Calculated properties

MACE-MPA-0+D3(BJ) (machine-learned potential) gives lithium tantalum niobium oxide (Li2TaNbO6) (#148) a B0 of 147 GPa.

SevenNet-l3i5 (machine-learned potential) gives Na3TaSb2O9 (#164) a B0 of 171 GPa.

MACE-MPA-0 (machine-learned potential) gives InGaO3 (R3c) a B0 of 162 GPa.

PBE gives Cs2Ca2BrCl5 (I4/mmm) a B0 of 23 GPa.

SevenNet-l3i5 (machine-learned potential) gives HfTiSiGeO8 (#119) a B0 of 220 GPa.

PBE predicts that tantalum vanadium silicide (Ta2VSi6) (#21) has a B0 of 180 GPa.

MACE-MPA-0+D3(BJ) (machine-learned potential) gives GaAl2P3 (Imm2) a B0 of 96 GPa.

PBEsol predicts that intermetallic MnFeNi (#156) has a B0 of 280 GPa.

PBEsol predicts that SnC3Si8 (#8) has a B0 of 127 GPa.

PET-MAD-S 1.6+D3(BJ) (machine-learned potential) gives Ti2Br3Cl5 (P1) a B0 of 13 GPa.

SevenNet-l3i5 (machine-learned potential) gives HgZnSeTe (#160) a B0 of 41 GPa.

PBE predicts that GaAlNAs (P2221) has a B0 of 98 GPa.

PET-OMat-S (machine-learned potential) predicts that GeSi3C3Sn (#156) has a B0 of 129 GPa.

PBE predicts that BaSrZnTeO6 (#216) has a B0 of 112 GPa.

LDA predicts that Al3AsSb2 (#44) has a B0 of 62 GPa.

rigid-ion Morse (force field) predicts that MgSiO3 (#12) has a B0 of 145 GPa. Measurements on MgSiO3 (bridgmanite, Pnma) find a bulk modulus of 246.4 GPa (adiabatic).

PET-OMAD-S (machine-learned potential) gives In2SbAs (P-4m2) a B0 of 45 GPa.

r²SCAN predicts that diamond cubic Si (Fd-3m) has a B0 of 97 GPa. Measurements on it find a bulk modulus of 99 GPa (diamond).

PET-OMat-S (machine-learned potential) gives Nb6BiSb (Pm-3) a B0 of 151 GPa.

PBE gives Be2ZnCdSe3Te (#25) a B0 of 57 GPa.

SevenNet-l3i5 (machine-learned potential) gives tantalum molybdenum nitride (TaMoN2) (#164) a B0 of 237 GPa.

PBE predicts that SnSiO4 (C2221) has a B0 of 13 GPa.

PET-OMAD-S (machine-learned potential) gives yttrium scandium gallium nitride (Y2ScGaN4) (#160) a B0 of 179 GPa.

r²SCAN+D4 gives zinc cadmium selenide (Zn3CdSe4) (#121) a B0 of 25 GPa.